Computed values

| Formula | Symmetry | Theory | Remark | Result |
|---|---|---|---|---|
| InFeSc$_4$ | C2/c | DFT (r2SCAN) | elastically unstable | elastic constant (C46) 18.0 GPa |
| C$_9$H$_{14}$CdN$_3$NaO$_{10}$ | P$\bar{1}$ | r2SCAN+rVV10 | - | elastic constant (C24) 4.4 GPa; elastic constant (C25) 7.6 GPa; elastic constant (C26) 16.8 GPa; elastic constant (C34) 14.0 GPa; elastic constant (C35) 9.2 GPa; elastic constant (C36) 11.2 GPa |
| CuPdHfMg | F$\bar{4}$3m | DFT (r2SCAN) | - | elastic constant (C11) 170 GPa; elastic constant (C12) 106 GPa; elastic constant (C44) 60.8 GPa |
| ErW(CN)$_8$·4H$_2$O | P4/nmm | r2SCAN+rVV10 | - | elastic constant (C11) 75.8 GPa; elastic constant (C12) 14.2 GPa; elastic constant (C13) 31.4 GPa; elastic constant (C33) 43.6 GPa; elastic constant (C44) 26.4 GPa; elastic constant (C66) 7.3 GPa |